TmNiGe₃ (Cmmm, no. 65) / DFT (r2SCAN) / absorption of a small sphere in water (400 to 700 nm) 14 μm²/μm³ / absorption of a small sphere in water (700 to 1350 nm) 4.2 μm²/μm³
Ag₂Zn₃Al₂ (C2/m, no. 12) / DFT (r2SCAN) / absorption of a small sphere in water (400 to 700 nm) 7.4 μm²/μm³ / absorption of a small sphere in water (700 to 1350 nm) 2.3 μm²/μm³
BaRhAl₆ (P4/mmm, no. 123) / DFT (r2SCAN) / absorption of a small sphere in water (400 to 700 nm) 17 μm²/μm³ / absorption of a small sphere in water (700 to 1350 nm) 5.9 μm²/μm³
Mg₃Rh₃Sn (R-3m, no. 166) / DFT (r2SCAN) / absorption of a small sphere in water (400 to 700 nm) 20 μm²/μm³ / absorption of a small sphere in water (700 to 1350 nm) 4.3 μm²/μm³